First-principles data

At the r²SCAN on HSE06 geometries level, a manganese dopant on a gallium site adjacent to a nitrogen vacancy in α-GaN (charge 0, spin 5/2, about Cs symmetry, nucleus: Ga with 4 N at 1.92 to 1.97 Å, 3.25 Å from the atom with the most spin, mean of 2 alike) shows a quadrupole coupling eQVzz/h of ⁶⁹Ga of -8.09 MHz and a net spin on the atom (in its Voronoi cell) of 0.008 electrons.
At the r²SCAN on HSE06 geometries level, a lithium dopant on a gallium site adjacent to a zirconium dopant on a gallium site in beta-Ga2O3 (space group C2/m) (charge 0, spin 1/2, on the Ga site with 4 O at a mean 1.84 Å and the Ga site with 6 O at a mean 2.00 Å, about C1 symmetry, nucleus: Ga with 4 O at 1.81 to 1.89 Å, 1.89 Å from the atom with the most spin) shows a quadrupole coupling eQVzz/h of ⁶⁹Ga of -22.2 MHz and a net spin on the atom (in its Voronoi cell) of -0.006 electrons.